When the Cr<sub>Re</sub> defect in hexagonal Re in P6<sub>3</sub>/mmc is calculated with r2SCAN, the net Bader charge of chromium is 0.75 e, the local magnetic moment on Cr is 2.17 Bohr magnetons, the trace of the relaxation volume tensor is -1.5 Å3 and the nearest Cr–Re separation is 2.73 Å.